Compound	System	Functional	Force pulling the Cu atom back toward the surface at 130.84 fs [eV/Å]	Force pulling the Cu atom back toward the surface at 167.59 fs [eV/Å]
pristine copper (110) surface	recoil ejection of Cu from the surface, kick 25° from the outward normal at a random open azimuth to the Cu atom, which has 7 Cu-Cu bonds to the surface and is outermost, 0.72 nm² cell at 0 K, one trajectory after a recoil of 6.516 eV	r2SCAN molecular dynamics	0.70	0.43